Compound, Symmetry, Method, Remark, Formation energy [eV/atom]
Nb2Pt2S10V, "P-3m1, No. 164", rev-vdW-DF2, -, -0.84
BrClCsLiO8, "R3m, No. 160", MACE-MPA-0+D3(BJ) (machine-learned potential), -, -0.73
rhombohedral BaBiO3, R-3, HSE, -, -1.84
BaLa2Nb2O9, "I4/mmm, No. 139", r²SCAN+D3(BJ), -, -3.43
MoPt3, "P63/mmc, No. 194", vdW-DF, -, -0.22
Ca3N3Ti, "Cmcm, No. 63", r²SCAN, doubtful: it includes the strain energy of another functional's geometry, -1.25
V2Sn, I4/mmm, GGA-PBEsol, -, -0.13
HfN4TiV, "Cmc21, No. 36", HSE, -, -1.41
Ag3Bi2Na3, "R-3m, No. 166", mBEEF, -, -0.27
AgCo2Ge4, "R-3m, No. 166", LDA, -, -0.16
Au6ScZn, "P4/mmm, No. 123", LDA, -, -0.33
Hf4MoNbSe6Te6, "P1, No. 1", rVV10, -, -0.77